Q: What does r2SCAN give for a (001)-oriented surface of cubic PtS2 in Fd-3m, No. 227 (slab thickness = 12.5 Å)?
A: The conduction band minimum below the vacuum level is 5.47 eV.

Q: What does TM give for a (100)-oriented surface of orthorhombic Si2CGe in Fmm2, No. 42 (slab thickness = 7.0 Å)?
A: The conduction band minimum below the vacuum level is 4.25 eV.

Q: What does WC give for the (100) surface of Au2Ag in Cmcm (6.1 Å film) (remark: doubtful)?
A: The DOS near EF (about ±0.2 eV) is 0.316 states/eV per atom.

Q: What does PBEsol give for a (10-11)-oriented surface of rhombohedral Mn3Sb2 in R-3m, No. 166 (slab thickness = 9.0 Å) (remark: doubtful: the cells may be in different spin or electronic states, so their differences needn't come from the stated change)?
A: The net spin moment is 1.27 μB per atom.

Q: What does SevenNet-0 (machine-learned potential) give for a (11-20)-oriented surface of rhombohedral Ru2PtNi in R3m, No. 160 (slab thickness = 6.7 Å)?
A: The surface energy γ is 2.44 J m⁻².

Task: estimate the LDA result for a Pb dopant on a Sn site in tetragonal Cd3SnSe4 in I-42m, No. 121 (1 out of 4) (remark: doubtful: it includes the strain energy of another functional's geometry).
Answer: substitutional energy -0.32 eV

Task: estimate the HSE06 result for Fe substituting for Cr (14-fold site) in V4MoCr3 in Pmmm (1 in 12).
Answer: substitutional energy -0.57 eV

Task: estimate the r2SCAN result for a neutral Al-on-Pt antisite in TaPtAl in F-43m (24-atom cell).
Answer: average outward displacement of the defect's nearest neighbors 0.028 Å and max. displacement of host atoms 0.051 Å

Task: estimate the r2SCAN result for a neutral Sr-site vacancy (site 1 of 2) in monoclinic NaSr2LaS4 in P2/m, No. 10 (32-atom simulation cell) (remark: doubtful: the moment doesn't fit the electron count, so bands are partly filled on this k-mesh).
Answer: net spin magnetisation per cell 1.753 μ_B and largest on-site spin moment 0.367 μ_B

Q: What does r2SCAN give for a Cl dopant on a Te site in rhombohedral ZnInAsTe in R3m, No. 160 (1 out of 7)?
A: The a is 4.317 Å, the cell length c is 21.36 Å, the doped-site bond distance d_avg, averaged over the 4 nearest neighbours is 2.767 Å and the relative change in volume per atom is 0.499 %.

Q: What does PBEsol give for hexagonal CaMg6In4 in P-6m2, No. 187?
A: The a is 8.282 Å and the cell length c is 4.553 Å.

Task: estimate the r2SCAN result for Cd3HgZnS5 in P1.
Answer: a 4.073 Å, lattice constant b 5.795 Å and cell length c 10.85 Å